Computed values

With DFT-HSE06, we obtain for Al substituting for Si at the NiSi(101)/Si(111) interface (1.95×10¹⁴ per cm²) (remark: an idealized interface; the same calculation in r2SCAN failed its lab check) a solute segregation energy ΔE_seg referenced to a bulk-like site in Si of -1.72 eV, an interface segregation energy with respect to a bulk-like site in NiSi of -0.29 eV, an impurity energy in bulk NiSi relative to bulk silicon of -1.42 eV and a Schottky barrier height change for electrons relative to the clean interface of 0.03 eV.
With r²SCAN+rVV10, we obtain for the FePt(101)/Lu2SiO5(11-1) interface (remark: this method failed a lab check: work of separation) a work of separation of 1.38 J/m2.
Calculations on NbS on AlN(0001) with DFT-r2SCAN yield an energy per unit interface area of 1.24 J/m2.
Calculations on R3m GeTe(11-20) on F-43m InP(100) with r²SCAN+rVV10 yield a work of separation of 0.96 J/m2, a closest atomic contact across the interface of 2.36 Å and an interfacial dipole of 0.39 eV.